DFT results

With ωB97M-V/SMD//B3LYP-D4 with no outer waters, we obtain for the aqueous conversion of [Hf(C2H4NO2)(OH)3(H2O)2] (distorted pentagonal bipyramidal, singlet, ligand bound by 1 O on N and 1 carbonyl O, protonated at amide N) to [Hf(C2H4NO2)(OH)3(H2O)] (octahedral, singlet, ligand bound by 1 O on N and 1 carbonyl O, protonated at amide N) (balanced by liquid water; ligand, in any protonation state: acetohydroxamate) (remark: not checked against measurements) a standard Gibbs energy change at 25 °C of -20.2 kJ/mol. With r2SCAN, we obtain for a Ga atom (bonded to 5 O; 3.28 Å from the defect) at an O vacancy (charge +2; the missing O was bonded to 1 In and 2 Ga; nearest metals Ga at 2.6 Å, In at 2.7 Å, Ga at 2.8 Å, Zn at 3.3 Å and Ga at 3.3 Å) in a-In–Ga–Zn–O with cation ratio In:Ga:Zn = 2:1:2 (remark: such values missed their lab check; a learned potential made the glass) a quadrupole coupling C_Q of ⁷¹Ga of 14.7 MHz and a field-gradient asymmetry η of 0.47. With rev-vdW-DF2//r2SCAN+rVV10, we obtain for the etch step *PtF3 + *F → PtF4(g) (the Pt is an adatom, and takes F from the terrace) on Pt(111) with its terrace covered by 0.9 F per nm² (1.07 nm² surface cell) (remark: not checked against measurements; its electronic state is in doubt) an activation barrier of 0.62 eV and a reverse barrier (from the adsorbed products) of 0.68 eV. Calculations on the reaction [C4H7O]* + Ru(EtCp)2 → EtCp* + [C4H7O]Ru(EtCp)* (Ru(EtCp)2 = bis(ethylcyclopentadienyl)ruthenium) at a full inhibitor layer of butanal (bound by butanal → C4H7O* + ½ H2; 5.9 per nm²), less one molecule per cell, on bare Mo(110) (1.54 nm² cell) with rev-vdW-DF2//r2SCAN+rVV10 (remark: not checked against measurements; from a constrained structure, not a true saddle) yield a transition-state energy (relative to the separated reactants) of 5.81 eV and an activation barrier (from the adsorbed state) of 6.42 eV. With PBEsol, we obtain for the ($\bar{5}$ $\bar{3}$ 4)/($\bar{3}$ 2 1) asymmetric boundary (misorientation angle 31°) in CuAl$_{2}$ (θ) (remark: not checked against measurements) a grain boundary energy of 0.51 J/m². Calculations on the gas-phase dissociation Rh(allyl)(CO)3 → Rh(allyl)(CO)2 + CO with B2GP-PLYP-D3(BJ)//ωB97X-D3(BJ) (remark: not checked against measurements) yield a bond dissociation energy at 0 K of 0.60 eV. With RPBE//r2SCAN+rVV10, we obtain for the reaction SiMe3(OMe) → SiMe3* + OMe* (SiMe3(OMe) = methoxytrimethylsilane) on bare ruthenium(0001) (1.01 nm² supercell) (remark: not checked against measurements) a reaction energy (from the separated reactants to the adsorbed products, with the surface annealed) of 0.77 eV. Calculations on v$_{\mathrm{Si}}$ in low quartz (silica) (charge -3, spin 1/2, about C1 symmetry, nucleus: Si with 4 O at 1.61 to 1.64 Å, 1.61 Å from the atom with the most spin) with r2SCAN on HSE06 geometries (remark: HSE06, which gave the structure, may spread the hole too far) yield a net spin on the atom (in its Voronoi cell) of 0.001 electrons. With one-shot HSE06 on r2SCAN+rVV10 orbitals and geometries, we obtain for a freestanding (110)-oriented HfO$_{2}$ thin film 8 cation layers thick, cut from the ferroelectric orthorhombic Pca2_1 phase (c as the polar axis, 1 O removed from each side per 36 Å² cell, 2 F added for every O removed) (remark: not checked against measurements) a surface energy (mean of both faces, relative to the crystal and free HF and H2O at 0 K) of 0.30 J/m², an energy relative to the bulk monoclinic (P21/c) phase and free HF and H2O at 0 K of 158.8 meV per cation, an energy of the crystal that it was cut from relative to the bulk monoclinic (P21/c) phase of 71.9 meV per cation, an energy change from the bare film (per O replaced by 2 F, taking up HF and giving off H2O, negative if favorable) of -3.112 eV and a change in ionisation energy from the bare film (from the bulk band edge, mean of both faces) of 2.16 eV. With rev-vdW-DF2, we obtain for SiMe3F adsorbed on bare W(110) (coverage 0.88 per nm², intact) (remark: the same calculation in r2SCAN+rVV10 missed its lab check) an adsorption energy (negative if bound) of -0.54 eV. With HSE06 on r2SCAN+rVV10 geometries, we obtain for a free-standing ($\bar{1}$11) slab of monoclinic (P21/c) Hf$_{0.5}$Zr$_{0.5}$O$_{2}$ with 2 cation layers (Hf planes alternating with Zr planes, no capping or adsorbates) (remark: not checked against measurements; the k-mesh can miss a band edge) an electron affinity (from the bulk band edge, face with the higher vacuum level) of 2.40 eV and an electron affinity (from the bulk band edge, face with the lower vacuum level) of 2.34 eV. Calculations on the etch step (*Si)(*SiF)SiF2 + HF(g) → (*Si)SiF3 + *SiHF (HF breaking the Si-Si chain bond; once the site has reacted with 1 F2) on F-terminated Si(110) (one F per surface Si atom) (1.25 nm² surface cell) with transition-state theory on HSE06-D3(BJ)//r2SCAN+rVV10 with a CCSD(T) cluster correction (remark: r2SCAN+rVV10 missed its lab check on barriers) yield a log10 of the rate of crossing the barrier in s⁻¹ (from the gas at 1 Torr, per free site, 25 °C) of -24.2, a log10 of the rate of crossing the barrier in s⁻¹ (from the gas at 1 Torr, per free site, 250 °C) of -12.7, a log10 of the rate of crossing the barrier in s⁻¹ (from the gas at 1 Torr, per free site, 600 °C) of -6.5, a log10 of the rate constant of crossing the barrier in s⁻¹ (from the adsorbed state, 25 °C) of -17.9 and a log10 of the rate constant of crossing the barrier in s⁻¹ (from the adsorbed state, 250 °C) of -5.2. With DD-r2SCAN, we obtain for H$_{\mathrm{i}}$–P$_{\mathrm{C}}$ in 4H-silicon carbide (energetically preferred configuration in each charge state) (remark: not checked against measurements) a lowest principal value of the elastic dipole (positive if it expands the crystal) (charge 0) of 19.8 eV, a middle principal value of the elastic dipole (positive if it expands the crystal) (charge 0) of 20.2 eV and a highest principal value of the elastic dipole (positive if it expands the crystal) (charge 0) of 22.6 eV. Calculations on an isolated Al⁰–Ta⁰ atom pair (lowest state found, referenced to the free atoms) with scalar-relativistic LDA (remark: not checked against measurements) yield an interaction energy (0.25 Å apart) of 8956.4 eV, an interaction energy (0.3 Å apart) of 5675.9 eV, an interaction energy (0.35 Å apart) of 3780.9 eV, an interaction energy (0.4 Å apart) of 2625.3 eV, an interaction energy (0.45 Å apart) of 1873.8 eV and an interaction energy (0.5 Å apart) of 1356.8 eV. With r2SCAN+rVV10, we obtain for an O atom (bonded to Si and Ti of the surface) of adsorbed atomic O on TiSi$_{2}$(001) (Strukturbericht C54, clean surface) (at a coverage of 0.64/nm²) (remark: the thin slab distorts; the surface is metastable, as it has a lower form) a bond length O-Si (to the surface) of 1.67 Å, a bond length O-Ti (to the surface) of 1.88 Å and a height above the adsorbate-free surface's top heavy atom of 1.1 Å. Calculations on the gas-phase dissociative ionization e⁻ + HfCp2(OMe)2 → HfCp(OMe)2⁺ + Cp + 2 e⁻ with ωB97M-V//ωB97X-D3(BJ) (remark: not checked against measurements) yield a thermochemical threshold energy at 0 K of 9.32 eV. With HSE06, we obtain for Y on C's site in C (Fd-3m) (with the pure elements as reservoirs) (remark: not converged with the cell's size; a hybrid suits this metal reservoir poorly; not checked against measurements) a formation energy with Fermi level in mid gap of 16.34 eV, a most stable charge with Fermi level in mid gap of -1 e, a formation energy with Fermi level at valence band top (charge +2) of 15.53 eV, a formation energy with Fermi level at valence band top (charge +1) of 15.62 eV, a formation energy with Fermi level at valence band top (charge 0) of 16.63 eV and a formation energy with Fermi level at valence band top (charge -1) of 18.99 eV. With r2SCAN, we obtain for v$_{\mathrm{Cu}}$–Co$_{\mathrm{Cu}}$ in fcc copper (in the lowest-energy configuration along its migration path) (remark: a rival form or path lies close; the same calculation in PBEsol missed its lab check) an isotropic principal value of the elastic dipole (positive if it expands the crystal) of -3.4 eV. With PBE0-D3(BJ)/SMD//B3LYP-D4, we obtain for the acid attack by aqueous H$_{3}$O⁺ that hydrolyzes the Si-N bond of the Si oxynitride model cluster Si(NHSiH$_{3}$)(OSiH$_{3}$)(OH)-NHSiH$_{3}$ (3 additional explicit H₂O, etchant at 1 mol L⁻¹, associative reaction path) (remark: this method missed its lab check) a Gibbs energy of the reactant complex relative to the separated reactants (25 °C) of 20.7 kJ/mol, a Gibbs energy of the first transition state relative to the separated reactants (Si-O forms, 25 °C) of 53.4 kJ/mol, a Gibbs energy of the first intermediate relative to the separated reactants (adduct, 25 °C) of 36.0 kJ/mol, a Gibbs energy of the second intermediate relative to the separated reactants (adduct, 25 °C) of 47.0 kJ/mol, a Gibbs energy of the third intermediate relative to the separated reactants (adduct, 25 °C) of 4.8 kJ/mol and a Gibbs energy of the fourth transition state relative to the separated reactants (Si-N breaks, 25 °C) of 25.1 kJ/mol. With PBE0-D3(BJ)/SMD//B3LYP-D4, we obtain for the aqueous cleavage of the P-O bond of [PH(O)2-OCH2CH3]⁻ by acid hydrolysis with H3O⁺ (3 further explicit waters, etchant at 1 mol/L, direct path with no adduct) (remark: this method missed its lab check) a Gibbs energy of the reactant complex relative to the separated reactants (25 °C) of -7.9 kJ/mol, a Gibbs energy of the transition state relative to the separated reactants (P-O forms, P-O breaks and 2 H transfers, 25 °C) of 105.2 kJ/mol and a Gibbs energy of the product complex relative to the separated reactants (25 °C) of -20.0 kJ/mol. Calculations on Ru migration by the vacancy mechanism in MoP (P-6m2) (on P's site, paired with a vacancy of P, rich limits set by the pure elements or spontaneous vacancies, ignoring other compounds) with RPBE on r2SCAN geometries (remark: the same calculation in r2SCAN missed its lab check; an upper bound; a lower path may be missing; diffusion in real samples may be far faster) yield an activation energy of diffusion with equilibrium vacancies (Mo-rich) of 2.51 eV and an activation energy of diffusion with equilibrium vacancies (P-rich) of 3.77 eV. With HSE06, we obtain for Si$_{\mathrm{N}}$ in β-silicon nitride (P6$_{3}$/m) (charge 0, spin 1/2, on the N site with 3 Si at a mean 1.73 Å, about C3h symmetry, nucleus: N with 3 Si at 1.76 Å, 2.83 Å from the atom with the most spin, mean of 2 alike) (remark: this charge is never the stable one) an isotropic ¹⁴N hyperfine coupling a of 22.1 MHz, an axial ¹⁴N hyperfine coupling b (A∥ = a + 2b) of 4.54 MHz, a quadrupole coupling eQVzz/h of ¹⁴N of -2.22 MHz, a field-gradient asymmetry η of 0.00, a net spin on the atom (in its Voronoi cell) of 0.097 electrons and a net s spin on the atom (in its PAW sphere) of 0.008 electrons. With rev-vdW-DF2, we obtain for the reaction Al(C2H5)* → Al* + C2H5* on Al-terminated RuAl(100) (remark: this method missed its lab check) an activation barrier from the adsorbed reactant of 0.14 eV. With HISS, we obtain for F on O's site in amorphous In-Ga-Zn oxide (In:Ga:Zn = 1:3:6) (at an O site originally bonded to Zn at 1.97 Å, Zn at 1.97 Å, Zn at 1.98 Å, Zn at 2.07 Å, Fermi level at the conduction band minimum, against ½F2 and ½O2) (remark: a learned potential made the glass; not checked against measurements; one site in one model; the ion has left its site, so it's more like an interstitial near a neutral vacancy) a formation energy (charge -1) of 0.03 eV. Calculations on a free-standing (110) slab, 2.99 nm thick, of cobalt aluminide (Pm$\bar{3}$m) ([1$\bar{1}$0] transport, 15 ML slab, 300 K) with PBEsol (remark: not checked against measurements) yield a ballistic conductance per width of 14.3 G₀/nm, a ballistic conductance per cross-sectional area of 0.371 ×10¹⁵ S/m², a ratio to the bulk's ballistic conductance per area of 0.851 and a ratio to the bulk's conductivity (at the same constant relaxation time) of 0.706. Calculations on P42/nmc-phase Hf$_{0.5}$Zr$_{0.5}$O$_{2}$ (tetragonal) (0% biaxial strain relative to the polar phase's (001) plane, lowest-energy orientation for this phase, one Hf$_{16}$Zr$_{16}$O$_{64}$ SQS cell) with r2SCAN (remark: not checked against measurements) yield a shortest edge of the pseudocubic cell of 5.051 Å, a middle edge of the pseudocubic cell of 5.075 Å and a longest edge of the pseudocubic cell of 5.267 Å. Calculations on the gas-phase reaction Si(CH3)3(NHSi(CH3)3) + Si(OH)(NH2)3 → Si(CH3)3(OSi(NH2)3) + Si(CH3)3(NH2) (second reactant: a molecular model of a silanol on nitride; surface modeled: silicon nitride) with transition-state theory with Eckart tunneling on ωB97M-V//ωB97X-D3(BJ) (remark: not checked against measurements) yield a log10 of the reaction probability per collision (100 °C, high-pressure limit) of -20.1, a log10 of the reaction probability per collision (200 °C, high-pressure limit) of -17.6, a log10 of the reaction probability per collision (300 °C, high-pressure limit) of -16.0 and a log10 of the reaction probability per collision (400 °C, high-pressure limit) of -14.8. Calculations on Mg$_{2}$Ir$_{5}$B$_{2}$As (P4/mbm) (r2SCAN-relaxed structure) with HSE06 yield a product ρλ of resistivity and mean free path (constant mean free path, along a) of 33.2 ×10⁻¹⁶ Ω m², a product ρλ of resistivity and mean free path (constant mean free path, along c) of 9.07 ×10⁻¹⁶ Ω m² and a product ρλ of resistivity and mean free path (constant mean free path, from the conductivity's mean over directions) of 17.6 ×10⁻¹⁶ Ω m². Calculations on Heusler LiIrGa$_{2}$ with r2SCAN (remark: not checked against measurements) yield a share of the Fermi surface area (open sheets) of 84 %, a share of the Fermi surface area (closed hole pockets) of 14 % and a share of the Fermi surface area (closed electron pockets) of 2 %. Calculations on an O atom (bonded to 1 In and 3 Zn; 3.60 Å from the defect) at an O vacancy holding one H (charge -1; as H on metal; the missing O was bonded to 1 In and 3 Zn; nearest metals Zn at 1.8 Å, Zn at 2.2 Å, In at 2.3 Å, Zn at 2.5 Å and Zn at 3.1 Å) in amorphous In-Zn-O with In:Zn = 1:5 with LAK on r2SCAN geometries (remark: such values missed their lab check; a learned potential made the glass; it may ionize in a larger cell; metals trap two of the electrons, and in HSE06 such forms are almost never as stable as charge +1) yield a quadrupole coupling C_Q of ¹⁷O of -2.54 MHz. With r2SCAN, we obtain for an O atom (bonded to 1 In and 3 Ga; 2.96 Å from the defect) at interstitial H (charge -1; as a hydroxyl; nearest metals Ga at 2.5 Å, In at 2.5 Å, Ga at 2.5 Å, Ga at 2.8 Å and In at 2.9 Å) in amorphous In-Ga-O with In:Ga = 1:5 (remark: not checked against measurements; a learned potential made the glass; metals trap two of the electrons, and in HSE06 such forms are almost never as stable as charge +1; without the cell's charged background, about 0.2 eV higher per unit of positive charge; with the core hole its sign may differ) an initial-state O 1s binding-energy shift (relative to its element's mean in the defect-free film) of -0.48 eV and an initial-state O 1s binding-energy shift (relative to the same atom without the defect) of -0.12 eV. With ωB97M-V//ωB97X-D3(BJ), we obtain for gaseous SiF2(NHtBu) (name: (tert-butylamido)difluorosilicon) a Si 3p share of the extra electron's orbital in the relaxed anion of 40 %, a Si 3s share of the extra electron's orbital in the relaxed anion of 34 %, a F 2p share of the extra electron's orbital in the relaxed anion of 11 %, a N 2p share of the extra electron's orbital in the relaxed anion of 6 % and a root-mean-square radius of the extra electron's orbital in the relaxed anion of 1.8 Å.